DFT results

Compound & Space group & Case & Functional & Remark & Result \\
\hline
amorphous InGaZnO4 (cooled at 270 K/ps) & - & O atom (bonded to 2 In and 1 Ga; 3.66 Å from the defect) at an O vacancy (charge +2; the missing O was bonded to 1 In, 1 Ga and 1 Zn; nearest metals Zn at 2.0 Å, In at 2.3 Å, Ga at 2.5 Å, Zn at 3.1 Å and In at 3.3 Å) & DFT (r2SCAN) & such values missed their lab check; a learned potential made the glass & ¹⁷O C_Q 5.83 MHz; asymmetry parameter of the nuclear quadrupole interaction 0.18 \\
gaseous Mo(CO)(PH3)⁻ & - & doublet, rearranged, anion of: carbonyl(phosphine)molybdenum & ωB97X-D3(BJ) & - & Hirshfeld charge on Mo 0.09 e; integrated spin density on the Mo atom (Hirshfeld partitioning) 1.01 \\
surface reaction CC(CF₃)O_ads → CF₃CO_ads + C_ads over Ru(0001) & - & - & RPBE//rev-vdW-DF2 & not checked against measurements & reaction energy with each species adsorbed separately 0.03 eV \\
bare Mo(110) & - & dicarbonyl(methylcyclopentadienyl)(nitrosyl)molybdenum adsorbed on a full inhibitor layer of (dimethylamino)trimethylsilane (bound by SiMe3(NMe2) → SiC5H14N* + ½ H2; 2.0 per nm²), less one molecule per cell,, 1.54 nm² cell & r2SCAN+rVV10 & the adsorbed molecule has taken so much charge that it has all but reacted & minimum O(molecule)–Mo(surface) distance 2.00 Å; minimum N(molecule)–Mo(surface) distance 2.04 Å; minimum C(molecule)–Mo(surface) distance 2.06 Å; height of the precursor Mo atom above the topmost heavy atom of the undisturbed layer -2.5 Å; Q_Bader(adsorbate) -3.06 e \\
amorphous phase of In-Ga-Zn-O with 2:2:1 cation stoichiometry & - & In atom (with a share of the trapped electrons; neighbours O at 2.19, 2.28, 2.39 and 2.47 Å; nearest metal In at 2.80 Å; 2.52 Å from the defect) at interstitial H (charge -1; as a hydroxyl; nearest metals Zn at 2.2 Å, In at 2.5 Å, In at 2.6 Å, Ga at 2.7 Å and Zn at 2.7 Å) & DFT (r2SCAN) & a learned potential made the glass; metals trap two of the electrons, and in HSE06 such forms are almost never as stable as charge +1; includes a lasting rearrangement of the glass & Δns in the atomic sphere relative to the same atom without the defect 0.25 \\
gaseous GeH2(tBu) & - & name: (tert-butyl)dihydridogermanium & ωB97M-V//ωB97X-D3(BJ) & not checked against measurements & ionisation energy (vertical) 7.76 eV; adiabatic ionisation potential (AIP) 6.94 eV; EA_vert 0.92 eV; adiabatic electron affinity (EA_a) 1.59 eV; anion vertical electron detachment energy (VEDE) 2.06 eV \\
interstitial molecular O₂ in amorphous In-Ga-Zn-O with In:Ga:Zn of 2:1:2 & - & charge 0, as a triplet O2 molecule, with O bonded to no metal, and O bonded to Zn at 2.44 Å & DFT (r2SCAN) & a learned potential made the glass & d(O–O) 1.220 Å; highest harmonic vibrational frequency of the defect atoms (host fixed) 1472 cm^-1; average Bader charge of those O atoms -0.09 e \\
gaseous TaCl2Br3 & - & name: tribromodichlorotantalum & binary-encounter-Bethe (BEB) theory on Hartree-Fock orbitals with an ωB97M-V threshold & not checked against measurements; Hartree-Fock's electronic state may differ from DFT's & maximum total electron ionization cross section σ_max 20.6 Å²; energy of the electron-impact ionisation cross-section maximum 68 eV \\
the aqueous cleavage of the Si-C bond of SiF3-CH3 (a cluster model of a low-k organosilicate) by water (helped by ethylenediamine) & - & 3 further explicit waters, etchant at 1 mol/L, associative path & r2SCAN-D4/SMD//B3LYP-D4 & this method missed its lab check; in ωB97M-V/SMD it lies below a neighboring minimum, so is no barrier from that side & G(TS1) − G(separated reactants) for Si–O bond formation with H transfer at 25 °C 30.3 kJ mol⁻¹ \\
zinc-blende AlP & F-43m & interstitial Ti & DD-RSH-CAM & a lower state may be missing; this method missed its lab check on levels & 300 K emission peak width (FWHM) for capture of a CBM electron by the +2 charge state 0.26 eV \\
wurtzite GaN & P63mc & interstitial Mg, in the lowest form on its migration path & hybrid DFT (HSE06) & a rival form or path lies close; not checked against measurements & trace of the relaxation volume tensor for q = +2, EF at the VBM 10.9 Å³; relaxation volume at charge +2, Fermi level at the bottom of the conduction band 23.1 Å³ \\
orthorhombic LaRhIn₂ & Cmcm & r2SCAN-optimized geometry with lattice parameters a < c < b & DFT-PBEsol & - & ρλ along the a axis at constant λ 21.0 ×10⁻¹⁶ Ω m²; resistivity–mean free path product for transport along b, constant-λ approximation 20.4 ×10⁻¹⁶ Ω m²; ρ₀λ product along c (constant mean free path approximation) 17.1 ×10⁻¹⁶ Ω m²; ρλ (constant λ, from direction-averaged σ) 19.3 ×10⁻¹⁶ Ω m² \\